DFT results

Compound; Symmetry; Case; Functional; Remark; Result
amorphous InZnO_x (In/Zn = 2/1); -; "O atom (bonded to 2 In and 2 Zn; 3.09 Å from the defect) at an O vacancy holding one H (charge +1; as H on metal; the missing O was bonded to 2 In and 2 Zn; nearest metals In at 2.1 Å, Zn at 2.2 Å, Zn at 2.6 Å, In at 2.6 Å and Zn at 3.3 Å)"; r2SCAN; "not checked against measurements; a learned potential made the glass; without the cell's charged background, about 0.2 eV higher per unit of positive charge; with the core hole its sign may differ"; "initial-state chemical shift of the O 1s binding energy from its mean in the defect-free film 0.54 eV; ΔEB(O 1s, initial state) with respect to the same site in the defect-free cell 0.27 eV"
alpha-quartz SiO₂; P3₂21; Kᵢ center, ground-state configuration in each charge state; DD-r²SCAN; "depends on the cell's size; not checked against measurements"; "defect relaxation volume in charge state +1 at EF = E_VBM 31.8 Å^3; relaxation volume of the defect with charge +1, electron chemical potential at the CBM 52.5 Å^3; dΔE_f/dε for (001) in-plane biaxial strain (positive in tension), q = +1, εF = 0 at the VBM -153 meV/%; strain sensitivity of the defect formation energy under [100] uniaxial tensile stress, signed minimum over orientations (q = +1, Fermi level at VBM) -84 meV/%; upper limit over orientations of the formation energy vs. tensile strain slope, uniaxial stress along [100], charge +1, Fermi energy at the valence band edge -28 meV/%"
InGaZnO4; P2/m; W on Ga's site, with its cations ordered, in its lowest form at each charge; HSE06; "the supercell may bias an open shell's anisotropy; not checked against measurements"; "dΔE_f/dε for (001) in-plane biaxial strain (positive in tension), q = +2, εF = 0 at the VBM 74 meV/%; slope of defect formation energy vs. tensile strain, uniaxial stress along [100], charge +2, Fermi level at the valence band edge 16 meV/%"
C in place of one Sc atom 2.6 Å below the Sc-terminated ScSi(010) surface; -; axes c < a < b, C relaxes off the site; RPBE on rescaled rev-vdW-DF2 geometries; "the same calculation in rev-vdW-DF2 missed its lab check on pure metals; run without spin, though it may be magnetic; metastable, as the impurity lies lower away from the site"; C-on-Sc formation energy E_form (chemical potentials: gas-phase CH₄ − 2 H₂ for C, elemental solid for Sc) 5.86 eV
gas-phase abstraction Ru(cymene)(chd) + H → Ru(cyclo[C(CH(CH2)(CH3))CHCHC(CH3)CHCH])(chd) + H2; -; chd: 1,3-cyclohexadiene, cymene: p-cymene; ωB97M-V//ωB97X-D3(BJ); this method missed its lab check on activation energies; enthalpy of activation at 298 K (doublet pathway, from separated reactants) 38.6 kJ/mol
hydroxylated m-HfO₂(1̄11) slab with 2.3 singly coordinated and 2.3 bridge-bonded OH groups per nm² of surface; -; "Cl atom (bonded to Mo, and to Hf of the surface; Cl-Mo 2.46 Å, Cl-surface Hf 2.72 Å) of intact adsorbed MoOCl4, coverage 0.76 × 10¹⁴ cm⁻²"; r²SCAN+rVV10; "partly dissociated, with a bond stretched by over 18%; a bond of the surface opens"; height z (z = 0 at the top heavy atom of the adsorbate-free surface) 0.8 angstrom
(110) face of GaP with no adsorbed species; -; recoil ejection of P from the surface, P sitting 0.01 Å below the top atom, 3-fold coordinated to substrate Ga, one run after a 8.15 eV kick straight out along the normal, lateral cell area 1.25 nm², 0 K; r²SCAN molecular dynamics; -; "magnetic moment from the spin density inside the P's atomic spheres at a simulation time of 7.69 fs 0.00 μ_B; magnetic moment from the spin density inside the P's atomic spheres at a simulation time of 16.18 fs 0.00 μ_B; magnetic moment from the spin density inside the P's atomic spheres at a simulation time of 24.52 fs 0.26 μ_B; magnetic moment from the spin density inside the P's atomic spheres at a simulation time of 36.72 fs 0.85 μ_B; magnetic moment from the spin density inside the P's atomic spheres at a simulation time of 51.26 fs 1.03 μ_B; magnetic moment from the spin density inside the P's atomic spheres at a simulation time of 70.74 fs 1.11 μ_B"
the gas-phase dissociation SiH3(NHMe) → SiH2(NHMe) + H; -; -; PBE0-D3(BJ)//ωB97X-D3(BJ); not checked against measurements; bond strength (BDE, 0 K) 3.60 eV
Si(111), with one H on each top Si atom; -; etch step (*Si)SiHCl2 → *SiH + SiCl2(g) (SiCl2 leaving), 1.15 nm² cell; transition-state theory on rev-vdW-DF2//r²SCAN+rVV10; r2SCAN+rVV10 missed its lab check on barriers; "log10(k/s⁻¹) for barrier crossing at 25 °C -17.0; log10(k/s⁻¹) for barrier crossing at 250 °C -4.1; log10(k/s⁻¹) for barrier crossing at 600 °C 2.7"
the gas-phase dissociation CoOBr2 → CoOBr + Br; -; -; B2GP-PLYP-D3(BJ)//ωB97X-D3(BJ); "not checked against measurements; the double hybrid and the other functionals disagree"; bond strength (BDE, 0 K) 0.35 eV
amorphous InGaO_x (In/Ga = 2/1); -; "Ga atom (neighbours O at 1.84, 1.85 and 1.87 Å; nearest metal Ga at 3.07 Å; 1.89 Å from the defect) with the most spin in its sphere at an O vacancy (charge +1; the missing O was bonded to 2 In and 2 Ga; nearest metals Ga at 1.8 Å, Ga at 1.9 Å, In at 2.6 Å, In at 2.9 Å and Ga at 3.4 Å)"; HSE06 on r²SCAN geometries; "not checked against measurements; a learned potential made the glass; this method's Ga and In couplings were 30 to 70% too small in two measured radicals; the isotropic part lacks core polarization; this form is never the stable one in HSE06"; "a_iso for ⁶⁹Ga 1599 MHz; principal value of A(⁶⁹Ga) with the smallest magnitude 1532 MHz; intermediate-magnitude principal component of the gallium-69 hyperfine interaction 1535 MHz; ⁶⁹Ga hyperfine coupling Azz (largest-magnitude principal value) 1731 MHz"
unimolecular decomposition AlH₂(OSiH₃)⁻ → H + AlH(OSiH₃)⁻ in vacuum; -; -; ωB97M-V//ωB97X-D3(BJ); not checked against measurements; 0 K dissociation energy 2.46 eV
CH₃CH₂OH* dissociation to CH₃CHOH* + H* at the (110) surface of molybdenum; -; -; harmonic transition-state theory on r²SCAN+rVV10//rev-vdW-DF2; the same calculation in rev-vdW-DF2 missed its lab check on barriers; "200 °C forward rate constant, log10(k/s⁻¹) 6.8; 300 °C forward rate constant, log10(k/s⁻¹) 7.8; 400 °C forward rate constant, log10(k/s⁻¹) 8.5; log10 kb (s⁻¹ per site, unit coverages) at 300 °C 2.3; log10 of the reactive uptake coefficient per gas-surface collision at T = 300 °C -0.2"
gaseous IrHF2; -; name: difluorohydridoiridium; binary-encounter-Bethe (BEB) theory on Hartree-Fock orbitals with an ωB97M-V threshold; "not checked against measurements; Hartree-Fock's electronic state may differ from DFT's"; "total electron-impact ionization cross section at 100 eV 6.97 Å²; total electron-impact ionization cross section at 200 eV 6.18 Å²; total electron-impact ionization cross section at 500 eV 3.99 Å²; total electron-impact ionization cross section at 1000 eV 2.52 Å²"
Ge-doped, O-deficient polar orthorhombic Pca2_1 Hf₀.₅Zr₀.₅O₂ with Ge on 6.25% of cation sites and uncompensated vacancies on 1.56% of O sites; -; no applied stress, Hf₁₅Zr₁₅Ge₂O₆₃ quasirandom supercell (one configuration), homogeneous reversal via polar-spacer layer interchange; r²SCAN+rVV10; another path to the same state is lower; "transition-state cell volume normalized per cation site 35.75 Å^3; calculated VBM–CBM gap (at the transition state) 3.01 eV"
amorphous phase of In-Ga-Zn-O with 1:3:2 cation stoichiometry; -; "O atom (neighbours Zn at 1.99 Å (which has 4 O), Ga at 2.06 Å (5 O), In at 2.22 Å (5 O), In at 2.39 Å (4 O); 3.49 Å from the defect) at an O vacancy holding one H (charge 0; as H on metal; the missing O was bonded to 1 In, 1 Ga and 1 Zn; nearest metals Zn at 1.9 Å, In at 2.2 Å, Ga at 2.9 Å, Zn at 3.3 Å and Zn at 3.7 Å)"; LAK on r²SCAN geometries; "not checked against measurements; a learned potential made the glass; this form is never the stable one in HSE06"; "isotropic hyperfine interaction constant of the ¹⁷O nucleus -47.8 MHz; principal ¹⁷O hyperfine coupling constant of smallest magnitude -37.7 MHz; ¹⁷O hyperfine tensor eigenvalue of second-largest magnitude -37.9 MHz; ¹⁷O HFC tensor principal value of greatest magnitude -67.8 MHz"